F migration by the vacancy mechanism in YF3 (orthorhombic, charge +1) was studied in r²SCAN (remark: not checked against measurements), where its migration barrier for the third-shortest hop (2.58 Å) equals 0.29 eV.